First-principles data

[r2SCAN molecular dynamics] initially bare W(110), then modified (added H: 14.2 per nm²), recoil ejection of W from the surface, kick along the outward normal to the W atom, which has 10 W-W and 3 W-H bonds to the surface and lies 1.10 Å below the highest atom, 0.85 nm² cell at 0 K, one trajectory after a recoil of 11.39 eV: kinetic energy of the W along the normal (at 170.9 fs) = 0.96 eV, kinetic energy of the W along the normal (at 227.29 fs) = 0.59 eV, kinetic energy of the W along the normal (at 296.69 fs) = 0.43 eV